PBE+D3(BJ) run on orthorhombic tridymite (SiO2) (space group C2221), +2% biaxial strain in the (001) plane, other dimensions held finished: energy relative to the unstrained cell = 2.669 meV/atom, mean in-plane stress, positive in tension = 1.532 GPa